Simulation summary

* adsorbed MoOF on Mo(110): rev-vdW-DF2 nearest-neighbour distance from adsorbate Mo to surface Mo 2.45 Å, d(O_ads–Mo_surf), shortest 2.10 Å, d(Mo–F) in the adsorbate 1.88 Å, d(Mo–O) in the adsorbate 2.07 Å